First-principles data

## Mn<sub>2</sub>TeCl<sub>2</sub> (I-4m2, No. 119)
r2SCAN+rVV10 results
maximum on-site magnetic moment: 4.20 Bohr magnetons
magnetization: 0.00 T
E(lowest non-FM order) − E(FM): -96 meV per magnetic atom